Computed values

compound  space group  method  formation energy [eV per atom]
Ag3Ti  Imm2, no. 44  DFT-PBE  0.15
ordered Mg3As0.5P1.5  R-3m, no. 166  DFT-PBEsol  -0.46